GeC (#156) (-3% biaxial strain in the (0001) plane) was studied in DFT-r2SCAN (remark: without LO-TO splitting), where its maximum zone-center phonon frequency (no LO-TO splitting) equals 812 cm^-1.